formula; symmetry; case; theory; remark; result
Ag1 Au5 Zn4; C2/m; -; hybrid DFT (HSE06); -; near-Fermi-level density of states (DOS, window half-width ≈ 0.4 eV) 0.216 states/eV per atom
HfIr2In; P4/mmm; -; PET-OMat-S (machine-learned potential); without LO-TO splitting; maximum zone-center phonon frequency (no LO-TO splitting) 190 cm-1
Al1 La2 Pt2; Immm; -; hybrid DFT (HSE06); -; volume 23.0 A^3/atom
NiN; F-43m; -; PBEsol+DMFT; -; "maximum PM-phase persistent d-shell moment 0.135 Bohr magnetons; maximum short-time (τ = 0) d-shell moment 1.276 Bohr magnetons; m*/m_band 1.276"
211 MAX phase vanadium aluminium carbide; -; -; PET-OMAD-S (machine-learned potential); -; volume 11.7 A^3/atom
Co1 Ni3 Pd2; P2/m; -; EAM (force field); -; volume 12.5 A^3/atom
H4 Mg1 Na2; I4/mmm; -; WC; -; bulk modulus B 32 GPa
Mg3 O4 V1; P2/c; biaxially strained by -1.2% in the (100) plane; evGW0@r2SCAN; -; calculated E_g^dir 3.524 eV
LaTlSSe; P-6m2; -; DFT (r2SCAN); -; "mass density 6.105 g cm⁻³; average distance from each atom to its closest neighbor 3.046 Å; lattice parameter a 4.333 Å; lattice parameter c 15.20 Å; ⟨d_NN⟩ (La site, 6-fold coordination) 2.964 Å"
Al3 As4 In2 N1; Imm2; -; MACE-MPA-0 (machine-learned potential); -; bulk modulus B 71 GPa
La3Zn2Ga; P4/mmm; -; rMS-RPBEl; -; near-Fermi-level density of states (DOS, window half-width ≈ 0.2 eV) 1.072 states/eV per atom
B1 Ba1 F2 In1 O3; P63/m; -; PET-MAD-S 1.6+D3(BJ) (machine-learned potential); -; volume 13.1 A^3/atom
Mg1 S1 Se1 Zn1; Pmm2; -; DFT (PBEsol); -; volume 22.5 A^3/atom
Pb2ScNbO6; P4/mmm; -; DFT (r2SCAN); -; volume 13.5 A^3/atom
Cu1 In1 La2 Si2; P-6m2; at the lattice parameters of La2AgCuSi2; DFT (PBEsol); -; "near-Fermi-level density of states (DOS, window half-width ≈ 0.2 eV) 0.723 states/eV per atom; free-carrier plasma energy averaged over all directions 2.680 eV; bare in-plane plasma frequency ω_p,ab 2.758 eV; mean ρ_0 × λ over crystal directions 19.90 10⁻¹⁶ Ω m²; resistivity–mean free path product in the basal plane 21.58 10⁻¹⁶ Ω m²"
Al1 In1 O6 Sn1 Sr1; R3; -; MACE-MPA-0+D3(BJ) (machine-learned potential); -; E_form -2.45 eV per atom